Computed values

According to HSE, TiNb3B4 [Pmm2, orthorhombic] has a minimum optical phonon frequency ω_min at the Γ point (imaginary modes negative) of 165.7 cm⁻¹. According to HSE, LaAuO2 [R-3m, rhombohedral] has a calculated direct band gap of 3.841 eV.